Computed values

Crystal; System; Theory; Remark; ¹⁷O QCC (C_Q) [MHz]
amorphous Ga-Zn mixed oxide with a molar Ga-to-Zn ratio of 5:1; O atom (bonded to 2 Ga and 1 Zn at 1.81 to 1.97 Å), defect-free, melt-quenched sample 8; HSE06 on r²SCAN geometries; "such values missed their lab check; a learned potential made the glass"; 5.77